First-principles data

Na2UF6 [P-3, no. 147] was studied in r2SCAN+U, where its electron occupation of the 6d subshell per uranium atom equals 1.2, its mean energy of the filled uranium 6d states measured from the valence band edge equals -5.55 eV, its electron occupation of the 5f subshell per uranium atom equals 2.6, its mean energy of the filled uranium 5f states measured from the valence band edge equals -0.95 eV, its electron occupation of the 2p subshell per fluorine atom equals 5.6 and its mean energy of the filled fluorine 2p states measured from the valence band edge equals -4.37 eV.
Within HSE06, LaHO [P4/nmm] is found to have a calculated minimum direct band gap of 3.69 eV and a calculated E_g^SOC of 3.41 eV.
Within r2SCAN shifted to the HSE06 gap, PbYCuO3 [Cmcm, no. 63] is found to have a refractive index n_a at 589 nm of 2.55, a refractive index n along [010] at λ = 589 nm of 2.58 and a real part of the refractive index for E ∥ c at 589 nm of 2.28.
Within r2SCAN, RbMgRhF6 [Imma, no. 74] is found to have a bulk modulus K of 50 GPa.
Within HSE06, HgSiSe2 [I4/mcm, no. 140] is found to have a calculated E_g^SOC of 0.00 eV.
Ca2Sn2S5 [Cmc21] was studied in r2SCAN+rVV10, where its conduction-band effective mass equals 0.51 m0.
Mg3IrCu [Cmcm, no. 63] was studied in r2SCAN, where its heat of formation equals -0.23 eV atom⁻¹.
Ag4PdF7 [P1, no. 1] was studied in r2SCAN, where its electron effective mass along a direction 11° from [110] equals 2.4 m0, its electron m* at 12° relative to the a–b plane normal equals 3.9 m0 and its electron effective mass along a direction 24° from [1−10] equals 18 m0.
Within r2SCAN, La3Rh2Ga4 [C2/m] is found to have an ε_2 at 3 eV excluding the intraband (Drude) term of 12 and an ε_2 at 5 eV excluding the intraband (Drude) term of 7.4.
Within r2SCAN, Np-237 Moessbauer spectrometry of RbMnNpO6 [P312, no. 149] is found to have an isomer shift at Np nuclei (NpAl2 standard) of -78 mm/s.
Mg2Pt4ZnSi3 [P-4m2, no. 115] was studied in r2SCAN, where its 400–700 nm absorption cross section per volume of a sphere in water in the small-particle limit equals 20 μm²/μm³ and its 700–1350 nm absorption cross section per volume of a sphere in water in the small-particle limit equals 4.8 μm²/μm³.
Within r2SCAN, Ti6PdN [P-1, no. 2] is found to have an average volume per atom of 15.1 Å3/atom.
Within r2SCAN, Ba2ThIrO6 [Fm-3m, no. 225] is found to have a mean combined spin moment of each Ir atom and the polarization it induces of 0.99 μB.
C15H16Cl4S2Sn [C2/c, no. 15] was studied in r2SCAN+rVV10, where its average volume per atom equals 12.2 Å3/atom.
Within r2SCAN, SrCu4As2 [R-3m, no. 166] (remark: elastically unstable) is found to have an elastic modulus c11 of 165 GPa, an elastic modulus c12 of 68.5 GPa, an elastic modulus c13 of 43.2 GPa, an elastic modulus c33 of 140 GPa, an elastic modulus c44 of 13.0 GPa and an elastic modulus c14 of 28.3 GPa.
Within r2SCAN, Fr2LiPd3F12 [R-3m, no. 166] is found to have a density of states effective mass for electrons of 1.9 m0, a N_C (300 K) of 6.3e+19 per cm³, a ΔE to next CB (same spin) of 0.24 eV, an energy separation to the opposite-spin conduction band minimum of 0.03 eV, an effective mass (holes) of 1.6 m0 and a m*_DOS,h of 2.1 m0.
LiNb3Cl8 [Cmce, no. 64] was studied in HSE06, where its calculated minimum direct band gap equals 1.36 eV and its calculated E_g^SOC equals 1.35 eV.
RbK2Br3 [Immm, no. 71] was studied in r2SCAN+rVV10, where its energy separation ΔE to the next valence band equals 0.00 eV.
Within r2SCAN, Ca2Ni4ZnSb3 [P-4m2] is found to have a minimum Ni–Sb interatomic distance of 2.47 Å, a minimum Ni–Zn interatomic distance of 2.48 Å and a minimum Ca–Sb interatomic distance of 3.25 Å.
KAgPuBr6 [P-31c, no. 163] was studied in r2SCAN+U, where its formation energy relative to the convex hull equals 21 meV atom⁻¹ and its density equals 4.42 g/cc.
Within HSE06, Y2SnI2 [P-3m1, no. 164] is found to have a calculated minimum direct band gap of 0.83 eV, a calculated E_g^SOC of 0.06 eV and a calculated min. direct gap (incl. SOC) of 0.81 eV.
Ba8PtS3I4 [R-3m, no. 166] was studied in r2SCAN+rVV10, where its electron occupation of the 5p subshell per iodine atom equals 5.7 and its occupied I 5p band centre relative to E_F equals -5.39 eV.
Zr2Mn3Ni4 [C2/m, no. 12] was studied in r2SCAN, where its heat of formation equals -0.27 eV atom⁻¹.
Sr3InO [Pm-3m, no. 221] was studied in r2SCAN+rVV10, where its elastic modulus c11 equals 73.5 GPa, its elastic modulus c12 equals 29.7 GPa and its elastic modulus c44 equals 37.3 GPa.